Computed values

GaN in P63mc, wurtzite structure, in shear on (10-10) along [0001], other stresses relaxed | r²SCAN (remark: past the first instability in r2SCAN) | relative volume change at 35% shear strain: -1.8 % | relative volume change at 36.8% shear strain: -2.1 %